First-principles data

DFT-PBEsol gives Li9Mg2ZnO3 (P-3m1) (remark: without LO-TO splitting) a highest zone-center phonon frequency of 458 cm-1.